Crystal; Space group; Case; Theory; Remark; Calculated band gap [eV]; experiment
YScTl2Te4; P2/m, No. 10; -; HSE06 hybrid DFT; -; 0.80; -
SnPt2STe4Se; Cm, No. 8; +1.5% shear strain between [001] and [010]; rVV10; -; 0.00; -
ScNbMnFe; P4_2/mmc, No. 131; +1.5% biaxial strain in the (001) plane; PBEsol+DMFT; -; 0.00; -
LuCu2O4; I4_1/a, No. 88; +2% uniaxial strain along [001], other dimensions held; PBEsol+DMFT; -; 0.00; -
Mg2Ni; I4/mcm, No. 140; -; revTPSS; -; 0.00; -
VTe2; P-6m2; -; DFT-LDA; -; 0.00; -
antifluorite Mg2Ge; -; +2% biaxial strain in the (111) plane, other dimensions held; DFT (PBEsol); doubtful: the gap is so narrow that the bands may be crossed or inverted; 0.03; unstrained Mg2Ge (Fm-3m): band gap = 0.55 eV (polycrystal, thermal gap, extrapolated to 0 K)
TiGa7; Fm-3m, No. 225; +1% biaxial strain in the (001) plane; r2SCAN meta-GGA; -; 0.00; -